Simulation summary

HSE03 predicts that SrLa2Au (#99) (remark: doubtful) has a mean Fermi velocity of 2.407 10⁵ m/s.
OFR2 predicts that Ni2AuGa (#123) has a mean Fermi velocity of 2.041 10⁵ m/s.
DFT-r2SCAN gives Ir3Li (#123) (with the lattice vectors of Ir3Zn) a mean Fermi velocity of 4.785 10⁵ m/s, a Drude plasma energy (mean over directions) of 6.385 eV, a Drude plasma energy (in the basal plane) of 6.892 eV, a Drude plasma energy (along c) of 5.226 eV, a resistivity times mean free path, ρλ (mean over directions) of 7.182 10⁻¹⁶ Ω m² and a resistivity times mean free path, ρλ (in the basal plane) of 6.414 10⁻¹⁶ Ω m².
WC gives AgGa2Ge (#123) (remark: doubtful) a mean Fermi velocity of 11.42 10⁵ m/s.
LDA (VWN) gives CuZn2Si (#25) (with the lattice vectors of CuZn2Al) (remark: doubtful) a mean Fermi velocity of 8.608 10⁵ m/s.
N12-SX gives Zn3Cd (#221) (remark: doubtful) a mean Fermi velocity of 14.79 10⁵ m/s.
r²SCAN+rVV10 gives bcc vanadium (uniaxially strained by -1.5% along [111]) a mean Fermi velocity of 4.151 10⁵ m/s, a Drude plasma energy (mean over directions) of 8.253 eV, a Drude plasma energy (in the basal plane) of 8.251 eV, a Drude plasma energy (along c) of 8.257 eV, a resistivity times mean free path, ρλ (mean over directions) of 3.507 10⁻¹⁶ Ω m² and a resistivity times mean free path, ρλ (in the basal plane) of 3.484 10⁻¹⁶ Ω m². Measurements on unstrained V (Im-3m) find a plasma energy of 5.29 eV (from infrared Drude fit, optical), a plasma energy of 4.92 eV (from infrared Drude fit, optical) and a plasma energy of 5.2 eV.
DFT-HSE06 gives LaY2Cu (P4mm) (remark: doubtful) a mean Fermi velocity of 2.705 10⁵ m/s.